Simulation summary

HSE06 gives ruthenium-site iridium in FeSi-type RuSi (No. 198) (25% Ir) (remark: doubtful) a total spin magnetic moment of the cell of 1 μB and a maximum atom-resolved spin moment of 0.313 μB.

r2SCAN gives ScZrZn$_{2}$ (No. 63) a volume of 18.4 Å³ per atom.

HSEsol predicts that the (100) facet of ordered Ga$_{0.2}$Al$_{0.8}$N (No. 82) (13.9 Å film) has a calculated direct band gap of 2.059 eV.

r2SCAN gives an ultrathin sheet of TaNi$_{2}$Te$_{3}$ an a-axis lattice constant of 3.708 Å, a length of lattice vector b of 10.70 Å and a thickness between the outermost atoms of 3.859 Å.

PBEsol predicts that a (100) film of LuZnSn2 (about 8 Å thick, with Y for the outermost Lu) has an average DOS within approximately ±0.2 eV of the Fermi level of 0.600 states/eV per atom.

r2SCAN gives the neutral lead vacancy in Zr$_{6}$Pb$_{2}$O (No. 128) (36-atom cell) an average DOS within approximately ±0.4 eV of the Fermi level of 0.780 states/eV per atom.

GAM predicts that scandium-site yttrium (site 3 of 3) in Sc$_{5}$S$_{6}$ (No. 12) (1 in 15) has an average DOS within approximately ±0.4 eV of the Fermi level of 0.447 states/eV per atom.

r2SCAN gives the neutral indium vacancy (site 2 of 3) in In$_{6}$AlSb$_{7}$ (No. 119) (28-atom cell) a calculated maximum gap around the Fermi energy of 0.285 eV and a calculated gap between the highest occupied and lowest unoccupied levels of 0.000 eV.